DFT results

crystal	symmetry	functional	formation energy referenced to the I4̄ phases of CdZnSi₂P₄ and CdZnSi₂Sb₄ [meV/atom]
ordered Cd₀.₅Zn₀.₅SiSb₁.₅P₀.₅	P1, No. 1	HSE06	28.37